DFT results

crystal & space group & method & electronic density of states near the Fermi level (within about 0.2 eV) [states/eV per atom] \\
\hline
ordered BaZn₂CdAl₀.₅Ga₀.₅ & Amm2, no. 38 & hybrid DFT (HSE06) & 0.379 \\